Tersoff (force field) run on 3C-silicon carbide (F4̄3m, no. 216) finished: energy relative to the P3m1 structure = 0.00 meV/atom